Computed values

When an In atom (neighbours O at 2.11, 2.15, 2.21, 2.25 and 2.31 Å; H at 1.90 Å; nearest metal In at 3.18 Å; 1.9 Å from the defect) at interstitial H (charge -1; as H on metal; nearest metals In at 1.9 Å, In at 2.0 Å, In at 2.8 Å, In at 2.8 Å and In at 3.1 Å) in amorphous In₂O₃ (a-In₂O₃) is calculated with HSE06 ΔSCF on r²SCAN geometries (remark: not checked against measurements; a learned potential made the glass; usually not the lowest form at this charge; includes a lasting rearrangement of the glass; without the cell's charged background, about 0.2 eV higher per unit of positive charge), the core-level In 3d binding-energy shift (relative to its element's mean in the defect-free film) is -0.16 eV.